Calculated properties

| compound | case | method | remark | intrinsic Ec from the steepest slope of the path (forward) [MV/cm] | theoretical intrinsic coercivity from the steepest slope of the polarization-reversal path, backward [MV/cm] |
|---|---|---|---|---|---|
| polar orthorhombic (Pca21) ZrO2 with Lu on 6.25% of the cation sites and compensating vacancies on 1.56% of the O sites | (111) film at +2% biaxial strain, one quasi-random Zr30Lu2O63 cell, uniform polarization reversal with oxygen crossing the cation planes, through Pbcm | r²SCAN+rVV10 | this method missed its lab check; real films switch at far lower fields | 15.3 | 15.5 |
| Sc/V co-substituted Pca2₁ HfO₂ (Sc on 3.12% of cation sites, V on 3.12% of cation sites) | zero stress, single Hf₃₀ScVO₆₄ SQS, homogeneous polarization switching via Pbcm, O ions crossing the cation planes | DFT-PBEsol | the same calculation in r2SCAN+rVV10 missed its lab check; real films switch at far lower fields | 16.6 | 16.5 |
| Pca2₁ Hf₀.₅Zr₀.₅O₂ with 6.25% Sn on the cation sites | 0% biaxially strained (111) film, disorder represented by a single Hf₁₅Zr₁₅Sn₂O₆₄ SQS, concerted polarization flip via Pbcm as the oxygens pass between cations from one side of their plane to the other | r²SCAN+rVV10 | this method missed its lab check; real films switch at far lower fields | 15.1 | 15.6 |
| wz-ZnO:Na,Y with 16.7% Na and 16.7% Y as percentages of all cation sites | stress-free, single Zn₃₂Na₈Y₈O₄₈ special quasirandom structure, collective polarization reversal through the hexagonal-BN-like intermediate | DFT-PBEsol | the same calculation in r2SCAN+rVV10 missed its lab check; real films switch at far lower fields | 9.4 | 8.5 |
| wz-GaN:Ca,Zr with 16.7% Ca and 16.7% Zr as percentages of all cation sites | ε = +2% (biaxial), (0001) film, Ga₃₂Ca₈Zr₈N₄₈ SQS supercell, collective wurtzite-to-wurtzite inversion via the layered-hexagonal geometry | DFT (r2SCAN) | the same calculation in r2SCAN+rVV10 missed its lab check; real films switch at far lower fields | 21.7 | 21.8 |
| polar Pca2₁ phase of Hf₀.₅Zr₀.₅O₂ with 3.12 cat.% Sr and compensating vacancies on 1.56% of O sites | (001) film, -2% biaxial strain, Zr₁₆Hf₁₅SrO₆₃ SQS cell, homogeneous polarization switching via the tetragonal phase | DFT-PBEsol | the same calculation in r2SCAN+rVV10 missed its lab check; real films switch at far lower fields | 10.8 | 6.3 |
| polar orthorhombic (Pca21) HfO2 with N on 3.12% of the anion sites and F on 3.12% of the anion sites | stress-free, Hf32O60N2F2 cell, uniform polarization reversal with oxygen crossing the cation planes, through Pbcm | DFT-PBEsol | the same calculation in r2SCAN+rVV10 missed its lab check; real films switch at far lower fields | 20.2 | 20.2 |
| wurtzite AlN with Ga on 4.17% of the cation sites and Y on 4.17% of the cation sites | stress-free, one quasi-random Al44Ga2Y2N48 cell, uniform polarization reversal through the layered hexagonal structure | DFT (LDA) | the same calculation in r2SCAN+rVV10 missed its lab check; real films switch at far lower fields | 27.9 | 28.1 |
| wurtzite AlN with Ca on 16.7% of the cation sites and Ge on 16.7% of the cation sites | stress-free, one quasi-random Al32Ca8Ge8N48 cell, uniform polarization reversal through the layered hexagonal structure | r²SCAN+rVV10 | this method missed its lab check; real films switch at far lower fields | 36.4 | 35.3 |
| nitrogen-doped polar orthorhombic HfO₂ (space group Pca2_1), N on 3.12% of anion sites, compensating V_O on 1.56% of O sites | (111) film, +2% biaxial strain, Hf₃₂O₆₁N₂ supercell, uniform switching with polar and spacer layers exchanging roles | DFT (LDA) | the same calculation in r2SCAN+rVV10 missed its lab check; another path to the same state is lower; real films switch at far lower fields | 19.2 | 17.3 |
| polar orthorhombic (Pca21) ZrO2 with Sn on 6.25% of the cation sites | (001) film at -2% biaxial strain, one quasi-random Zr30Sn2O64 cell, uniform polarization reversal with oxygen crossing the cation planes, through Pbcm | DFT (r2SCAN) | the same calculation in r2SCAN+rVV10 missed its lab check; real films switch at far lower fields | 13.7 | 13.7 |
| orthorhombic Pca2₁ ZrO₂ | film orientation (101), biaxial strain 0%, switching mode uniform, path with polar and spacer layers exchanged | DFT (r2SCAN) | the same calculation in r2SCAN+rVV10 missed its lab check; another path to the same state is lower; real films switch at far lower fields | 11.2 | 11.3 |
| Ba/Ta co-substituted Pca2₁ HfO₂ (Ba on 3.12% of cation sites, Ta on 6.25% of cation sites) | zero stress, single Hf₂₉Ta₂BaO₆₄ SQS, homogeneous polarization switching via Pbcm, O ions crossing the cation planes | r²SCAN+rVV10 | this method missed its lab check; real films switch at far lower fields | 17.4 | 18.2 |
| wurtzite AlN doped with 33.3% Y on the cation sites | ε = +3% (biaxial), (0001) film, Al₃₂Y₁₆N₄₈ SQS supercell, collective wurtzite-to-wurtzite inversion via the layered-hexagonal geometry | DFT-PBEsol | the same calculation in r2SCAN+rVV10 missed its lab check; real films switch at far lower fields | 16.6 | 16.8 |
| wz-Al₀.₇₅Sc₀.₂₅N:Mg,Si with 2.08% Mg and 2.08% Si as percentages of all cation sites | stress-free, single Al₃₄Sc₁₂SiMgN₄₈ special quasirandom structure, collective polarization reversal through the hexagonal-BN-like intermediate | r²SCAN+rVV10 | this method missed its lab check; real films switch at far lower fields | 17.5 | 16.7 |
| polar orthorhombic (Pca21) Hf0.75Zr0.25O2 with Sc on 6.25% of the cation sites and compensating vacancies on 1.56% of the O sites | stress-free, one quasi-random Hf23Zr7Sc2O63 cell, uniform polarization reversal through the tetragonal structure | r²SCAN+rVV10 | this method missed its lab check; real films switch at far lower fields | 13.5 | 13.2 |
| wurtzite BeO doped with 8.33% Mg on the cation sites | stress-free, single Be₄₄Mg₄O₄₈ special quasirandom structure, collective polarization reversal through the hexagonal-BN-like intermediate | DFT-PBEsol | the same calculation in r2SCAN+rVV10 missed its lab check; real films switch at far lower fields | 43.3 | 43.4 |
| Hf₀.₅Zr₀.₅O₂:(Sc,F) in the polar Pca2₁ phase, 3.12% cation-site Sc and 1.56% anion-site F | zero stress, single Zr₁₆Hf₁₅ScO₆₃F SQS, homogeneous polarization switching via Pbcm, O ions crossing the cation planes | DFT (LDA) | the same calculation in r2SCAN+rVV10 missed its lab check; real films switch at far lower fields | 16.0 | 16.0 |
| ZrO₂:(Sc,Cl) in the polar Pca2₁ phase, 3.12% cation-site Sc and 1.56% anion-site Cl | zero stress, single Zr₃₁ScO₆₃Cl SQS, homogeneous polarization switching via Pbcm, O ions crossing the cation planes | DFT (r2SCAN) | the same calculation in r2SCAN+rVV10 missed its lab check; real films switch at far lower fields | 13.2 | 13.2 |
| La/W co-substituted Pca2₁ ZrO₂ (La on 12.5% of cation sites, W on 6.25% of cation sites) | zero stress, single Zr₂₆La₄W₂O₆₄ SQS, homogeneous polarization switching via Pbcm, O ions crossing the cation planes | DFT-PBEsol | the same calculation in r2SCAN+rVV10 missed its lab check; real films switch at far lower fields | 15.1 | 18.4 |
| wz-Al₀.₆₇Sc₀.₃₃N alloyed with As at an anion fraction of 4.17% | stress-free, single Al₃₂Sc₁₆N₄₆As₂ special quasirandom structure, collective polarization reversal through the hexagonal-BN-like intermediate | r²SCAN+rVV10 | this method missed its lab check; real films switch at far lower fields | 29.4 | 31.0 |
| Hf-doped wurtzite AlN with Hf on 6.25% of cation sites and charge-compensating vacancies on 2.08% of cation sites | ε = +3% (biaxial), (0001) film, Al₄₄Hf₃N₄₈ SQS supercell, collective wurtzite-to-wurtzite inversion via the layered-hexagonal geometry | DFT (r2SCAN) | the same calculation in r2SCAN+rVV10 missed its lab check; real films switch at far lower fields | 17.6 | 17.7 |
| Pca2₁ HfO₂ with 6.25% Ti on the cation sites | (111)-oriented film at -2% epitaxial strain, biaxial, one Hf₃₀Ti₂O₆₄ special quasirandom structure, uniform switching in which polar layers become spacers and vice versa | DFT (LDA) | the same calculation in r2SCAN+rVV10 missed its lab check; real films switch at far lower fields | 15.8 | 16.2 |
| polar o-ZrO₂ (Pca21) with 12.5% Al on the cation sublattice in adjacent-site clusters and 3.12% compensating vacancies on the O sublattice | polar–spacer layer exchange pathway, uniform ferroelectric switching in a Zr₂₈Al₄O₆₂ supercell at zero stress | DFT (r2SCAN) | the same calculation in r2SCAN+rVV10 missed its lab check; real films switch at far lower fields | 5.1 | 6.7 |
| polar orthorhombic (Pca21) HfO2 with La on 6.25% of the cation sites and compensating vacancies on 1.56% of the O sites | (001) film at -1% biaxial strain, one quasi-random Hf30La2O63 cell, uniform polarization reversal through the tetragonal structure | DFT-PBEsol | the same calculation in r2SCAN+rVV10 missed its lab check; the tetragonal structure is distorted; real films switch at far lower fields | 19.8 | 9.9 |
| polar Pca2₁ phase of HfO₂ with 6.25 cat.% Sc and compensating vacancies on 1.56% of O sites | 0% biaxially strained (001) film, disorder represented by a single Hf₃₀Sc₂O₆₃ SQS, concerted polarization flip via Pbcm as the oxygens pass between cations from one side of their plane to the other | DFT (r2SCAN) | the same calculation in r2SCAN+rVV10 missed its lab check; real films switch at far lower fields | 19.1 | 19.1 |
| polar orthorhombic (Pca21) HfO2 with La on 6.25% of the cation sites and Ta on 6.25% of the cation sites | (001) film at -2% biaxial strain, one quasi-random Hf28La2Ta2O64 cell, uniform polarization reversal through the tetragonal structure | r²SCAN+rVV10 | this method missed its lab check; real films switch at far lower fields | 16.0 | 15.9 |
| Pca2₁ ZrO₂ with 12.5% Ce on the cation sites | +2% biaxially strained (001) film, disorder represented by a single Zr₂₈Ce₄O₆₄ SQS, concerted polarization flip via Pbcm as the oxygens pass between cations from one side of their plane to the other | r²SCAN+rVV10 | this method missed its lab check; real films switch at far lower fields | 12.5 | 12.4 |
| La-doped wurtzite ZnO with La on 8.33% of cation sites and charge-compensating vacancies on 4.17% of cation sites | stress-free, single Zn₄₂La₄O₄₈ special quasirandom structure, collective polarization reversal through the hexagonal-BN-like intermediate | r²SCAN+rVV10 | this method missed its lab check; real films switch at far lower fields | 15.3 | 12.5 |
| polar orthorhombic (Pca21) Hf0.5Zr0.5O2 with Lu on 6.25% of the cation sites and compensating vacancies on 1.56% of the O sites | (001) film at 0% biaxial strain, one quasi-random Hf15Zr15Lu2O63 cell, uniform polarization reversal through the tetragonal structure | DFT-PBEsol | the same calculation in r2SCAN+rVV10 missed its lab check; real films switch at far lower fields | 11.1 | 9.1 |
| polar Pca2₁ phase of HfO₂ with 6.25 cat.% Li and compensating vacancies on 4.69% of O sites | cell relaxed to zero stress, single Hf₃₀Li₂O₆₁ SQS, all units switched together via the tetragonal structure | DFT (r2SCAN) | the same calculation in r2SCAN+rVV10 missed its lab check; the tetragonal structure is distorted; real films switch at far lower fields | 9.8 | 10.9 |
| polar orthorhombic (Pca21) HfO2 with Gd on 12.5% of the cation sites and compensating vacancies on 3.12% of the O sites | (001) film at 0% biaxial strain, one quasi-random Hf28Gd4O62 cell, uniform polarization reversal through the tetragonal structure | DFT (r2SCAN) | the same calculation in r2SCAN+rVV10 missed its lab check; real films switch at far lower fields | 10.8 | 2.5 |